compound	space group	theory	result
barium digermanide	P-3m1, No. 164	DFT (r2SCAN)	imaginary part of the interband dielectric function at 0.5 eV 14; imaginary part of the interband dielectric function at 0.75 eV 16; imaginary part of the interband dielectric function at 1 eV 14; imaginary part of the interband dielectric function at 1.25 eV 12; imaginary part of the interband dielectric function at 1.5 eV 14; imaginary part of the interband dielectric function at 2 eV 17
Nb4ZnC3	P63/mmc, No. 194	DFT (r2SCAN)	imaginary part of the interband dielectric function at 0.5 eV 40; imaginary part of the interband dielectric function at 0.75 eV 34; imaginary part of the interband dielectric function at 1 eV 37; imaginary part of the interband dielectric function at 1.25 eV 36; imaginary part of the interband dielectric function at 1.5 eV 40; imaginary part of the interband dielectric function at 2 eV 30
Ti5Zn4Ga	P4/mmm, No. 123	DFT (r2SCAN)	imaginary part of the interband dielectric function at 3 eV 15; imaginary part of the interband dielectric function at 5 eV 6.8
CaScAuSn	F-43m, No. 216	DFT (r2SCAN)	imaginary part of the interband dielectric function at 0.5 eV 20; imaginary part of the interband dielectric function at 0.75 eV 28; imaginary part of the interband dielectric function at 1 eV 37; imaginary part of the interband dielectric function at 1.25 eV 21; imaginary part of the interband dielectric function at 1.5 eV 17; imaginary part of the interband dielectric function at 2 eV 14
Ba2EuReO6	I4/m, No. 87	DFT (r2SCAN)	imaginary part of the interband dielectric function at 3 eV 0.08; imaginary part of the interband dielectric function at 5 eV 3.1
LaAgGa3	I4mm, No. 107	DFT (r2SCAN)	imaginary part of the interband dielectric function at 3 eV 17; imaginary part of the interband dielectric function at 5 eV 7.0
LaYRu2Zn	Imm2	DFT (r2SCAN)	imaginary part of the interband dielectric function at 3 eV 18; imaginary part of the interband dielectric function at 5 eV 6.5
Li4Mg2HgGa	P-4m2, No. 115	DFT (r2SCAN)	imaginary part of the interband dielectric function at 3 eV 13; imaginary part of the interband dielectric function at 5 eV 2.7
GdGa2	P6/mmm, No. 191	DFT (r2SCAN)	imaginary part of the interband dielectric function at 0.5 eV 26; imaginary part of the interband dielectric function at 0.75 eV 15; imaginary part of the interband dielectric function at 1 eV 10; imaginary part of the interband dielectric function at 1.25 eV 13; imaginary part of the interband dielectric function at 1.5 eV 24; imaginary part of the interband dielectric function at 2 eV 13
Fe2NiCu	P4mm, No. 99	DFT (r2SCAN)	imaginary part of the interband dielectric function at 3 eV 14; imaginary part of the interband dielectric function at 5 eV 5.8
Sr2Pd3Zn2	C2/m, No. 12	DFT (r2SCAN)	imaginary part of the interband dielectric function at 3 eV 7.7; imaginary part of the interband dielectric function at 5 eV 3.5
CaLa2Pt9	R-3m, No. 166	DFT (r2SCAN)	imaginary part of the interband dielectric function at 3 eV 13; imaginary part of the interband dielectric function at 5 eV 7.7
Ti2FeGa	P4/mmm, No. 123	DFT (r2SCAN)	imaginary part of the interband dielectric function at 0.5 eV 47; imaginary part of the interband dielectric function at 0.75 eV 46; imaginary part of the interband dielectric function at 1 eV 30; imaginary part of the interband dielectric function at 1.25 eV 28; imaginary part of the interband dielectric function at 1.5 eV 25; imaginary part of the interband dielectric function at 2 eV 22
Ti5N3H2	R-3m, No. 166	DFT (r2SCAN)	imaginary part of the interband dielectric function at 0.5 eV 94; imaginary part of the interband dielectric function at 0.75 eV 51; imaginary part of the interband dielectric function at 1 eV 30; imaginary part of the interband dielectric function at 1.25 eV 32; imaginary part of the interband dielectric function at 1.5 eV 30; imaginary part of the interband dielectric function at 2 eV 26
CuIn2S4	Fd-3m, No. 227	DFT (r2SCAN)	imaginary part of the interband dielectric function at 3 eV 1.9; imaginary part of the interband dielectric function at 5 eV 8.2
AgAuZn	P-6m2	DFT (r2SCAN)	imaginary part of the interband dielectric function at 0.5 eV 7.2; imaginary part of the interband dielectric function at 0.75 eV 42; imaginary part of the interband dielectric function at 1 eV 19; imaginary part of the interband dielectric function at 1.25 eV 9.0; imaginary part of the interband dielectric function at 1.5 eV 11; imaginary part of the interband dielectric function at 2 eV 12